DFT results

r2SCAN+rVV10 predicts that a top Ga atom (originally bonded to 6 F) carrying 1 CH3 (the surface has 1 F fewer) on GaF3(01-12) (6-fold coordinated site) (2.01 nm² cell) (remark: a state may be metastable) has a Bader charge of the Ga atom of 1.90 e, a total Bader charge of the ligands of -0.29 e, an outward displacement of the Ga atom of 0.16 Å, a length of the Ga atom's shortest bond to the surface of 1.98 Å and a number of the Ga atom's remaining bonds to the surface of 5.